KCo2In9 (space group P6/mmm), neutral In vacancy (10-fold site), 24-atom cell, from the pure elements
functional: r2SCAN
formation energy: 1.4 eV

TaNbC2 (space group P-6m2, No. 187), neutral vacancy on the Ta sublattice, 36 atoms per supercell, pure elements as reference
functional: PET-OMAD-S (machine-learned potential)
formation energy: 4.9 eV

Ge3Si (space group Imm2), neutral Ge vacancy (next to 4 Ge), 32-atom cell, Ge-rich
functional: PET-MAD-S 1.6 (machine-learned potential)
formation energy: 2.7 eV

TaWS3Te (space group P3m1, No. 156), neutral vacancy on the Te sublattice, 24 atoms per supercell, pure elements as reference
functional: LDA
remark: doubtful: it includes the strain energy of another functional's geometry
formation energy: 2.6 eV

WMo3S8 (space group P-6m2), neutral Li interstitial, 48-atom cell, from the pure elements
functional: RPBE
remark: doubtful: it includes the strain energy of another functional's geometry
formation energy: 0.0 eV

Ti3Co3Ge2Si (space group P3, No. 143), neutral Si-on-Ge antisite defect (next to 6 Co and 3 Ti), 27 atoms per supercell, pure elements as reference
functional: PET-OMat-S (machine-learned potential)
formation energy: -0.6 eV

Na3BiO4 (space group P2/c, No. 13), neutral vacancy on the O sublattice (4-fold site), 32 atoms per supercell, pure elements as reference
functional: r2SCAN
formation energy: 2.6 eV

rock-salt columbium carbide, neutral vacancy on the Nb sublattice, 32-atom host supercell, Nb-rich regime
functional: WC
remark: doubtful: it includes the strain energy of another functional's geometry
formation energy: 5.2 eV

Si6GeC5 (space group P31m, No. 157), neutral Si-on-C antisite defect (site 2 of 2), 36 atoms per supercell, pure elements as reference
functional: PBEsol
remark: doubtful: it includes the strain energy of another functional's geometry
formation energy: 1.9 eV

stannite CuZn2GaS4, neutral Ga-on-Cu antisite defect, 32 atoms per supercell, pure elements as reference
functional: AM05
remark: doubtful: it includes the strain energy of another functional's geometry
formation energy: 1.8 eV

Mg3ZnS4 (space group Cmmm), neutral Zn vacancy, 32-atom cell, from the pure elements
functional: MACE-MPA-0 (machine-learned potential)
formation energy: 2.7 eV

CdAs2 (cadmium diarsenide) (space group I4_122, No. 98), neutral Cd-on-As antisite defect, 24-atom host supercell, As-rich regime
functional: PBEsol
formation energy: 1.8 eV

fcc palladium, neutral interstitial O atom, 27 atoms per supercell, pure elements as reference
functional: PBE
formation energy: 1.2 eV

W3MoSi8 (space group P2/m, No. 10), neutral vacancy on the W sublattice (site 2 of 2), 24 atoms per supercell, pure elements as reference
functional: r2SCAN+D3(BJ)
formation energy: 3.7 eV

zinc-blende indium monoarsenide, neutral vacancy on the In sublattice, 32-atom host supercell, In-rich regime
functional: r2SCAN
remark: doubtful: it includes the strain energy of another functional's geometry
formation energy: 4.3 eV

GeSi3 (space group P3m1, No. 156), neutral vacancy on the Ge sublattice, 36-atom host supercell, Ge-rich regime
functional: r2SCAN
formation energy: 3.5 eV